{"formula": "inverse spinel CuGa2O4", "sg": "Imma", "case": "(001) surface, ending in half a plane of Ga over 2 O, from the bulk band edges", "xc": "r²SCAN", "electron affinity [eV]": 6.19}
{"formula": "fergusonite yttrium niobate(010) surface", "case": "2 O termination above Y, from the bulk band edges", "xc": "r²SCAN", "electron affinity [eV]": 3.53}
{"formula": "natrolite (Na2Al2Si3O10·2H2O)", "case": "(010)-oriented surface, H termination above AlO, from the bulk band edges", "xc": "HSE06", "electron affinity [eV]": 2.14}
{"formula": "tetragonal strontium stannate(100) surface", "sg": "I4/mcm, tetragonal", "case": "O termination above SrSnO, from the bulk band edges", "xc": "HSE06", "electron affinity [eV]": 4.11}